compound; space group; system; theory; remark; γ_surf [J m-2]
CaAs2; Pnma; (010) surface, 3.8 Å film; DFT (LDA); doubtful: it includes the strain energy of another functional's geometry; 0.70